Computed values

NiSn₇Ge₁₆O₄₈ (C2, no. 5); r²SCAN; net magnetic moment μ: 0.00 μB/atom